With LAK on r2SCAN geometries, we obtain for an O atom (bonded to 1 In, 1 Ga and 2 Zn; 2.49 Å from the defect) at an O vacancy holding one H (charge +1; as H on metal; the missing O was bonded to 2 In and 2 Ga; nearest metals Ga at 1.8 Å, In at 2.1 Å, Ga at 2.3 Å, In at 2.5 Å and In at 3.6 Å) in amorphous InGaZnO4 (cooled at 270 K/ps) (remark: such values missed their lab check; a learned potential made the glass) a ¹⁷O quadrupolar coupling constant C_Q of 4.31 MHz.